Simulation summary

elementary step MoCl4* → MoCl3* + Cl* on tetragonal MoSi2(112) (Si termination) with CH3 pre-adsorbed at 6.5 per nm², 1.24 nm² of surface per periodic cell | rev-vdW-DF2 (remark: the layer has a lower arrangement that the search missed; the surface itself rearranges; the layer rearranges into a higher form than its reference, and a lower one may exist; may include a further rebuilding of the surface) | stretched Mo-Cl bond length in the TS geometry (bond breaking) 2.87 angstrom | absolute value of the transition-state imaginary frequency, frozen slab 55 1/cm | net Bader charge of the adsorbate at the transition state -1.34 e | change in forward activation energy on including zero-point energy -0.01 eV